orthorhombic Ag4SrGe2 (space group Cmmm) was studied in DFT-PBEsol, where its E_f equals -0.25 eV per atom.

tetragonal ZnCd4SeTe4 (space group I-4m2) was studied in DFT-HSE06, where its calculated bandgap energy equals 1.47 eV.

Al3GaTi2O10 (space group Cm) was studied in DFT-PBEsol, where its average volume per atom equals 10.4 Å3/atom.

Within r2SCAN-L, a (110) slab of GaNiTa (~12 Å thick) is found to have a WF of 4.30 eV.

The (001) surface of tetragonal Ni4YbP2 (space group P42/mnm) (thickness t = 8.8 Å) was studied in DFT-PBEsol, where its density of electronic states g(E) within roughly 0.2 eV on either side of the Fermi level equals 1.209 states/eV per atom.

A neutral vacant Ge site (site 2 of 3) in tetragonal GaCu3Y2Ge4 (space group P-4m2) (30-atom supercell) was studied in BEEF-vdW, where its density of electronic states g(E) within roughly 0.4 eV on either side of the Fermi level equals 0.275 states/eV per atom.

A neutral Ni-on-Ru antisite in tetragonal Ni2RuW (space group P4/mmm) (32-atom supercell) was studied in HISS, where its density of electronic states g(E) within roughly 0.4 eV on either side of the Fermi level equals 0.561 states/eV per atom.

Within r2SCAN+SOC, the (100) surface of monoclinic Tl2CaBr4 (space group C2/m) (thickness t = 18.3 Å) (remark: doubtful: it includes the strain energy of another functional's geometry) is found to have a surface energy per unit area of 0.09 J m-2.

Within DFT-r2SCAN, rhombohedral Bi3Zn3MgK (space group R3m) is found to have an average volume per atom of 29.3 Å3/atom.

Within GAM, the (110) surface of cubic SnInAg (space group F-43m) (thickness t = 4.7 Å) is found to have a density of electronic states g(E) within roughly 0.2 eV on either side of the Fermi level of 0.458 states/eV per atom.

A 2D sheet of trigonal tin dioxide (space group P-3m1) (1 monolayer) was studied in DFT-r2SCAN, where its calculated Eg^dir equals 3.983 eV. In experiments on bulk SnO2 (P42/mnm), the band gap is 3.62 eV (300 K).

Within DFT-r2SCAN, Ga substituting for Mo in MoO3-II (space group P21/m) (1 in 8) is found to have a total magnetic moment per cell of 1 μB and a maximum spin magnetic moment on a single atom of 0.367 μB.